We ran r²SCAN on CrPd2Au6 (C2/m, No. 12) (remark: not the ground state) and found that its atomic volume is 16.7 Å³/atom.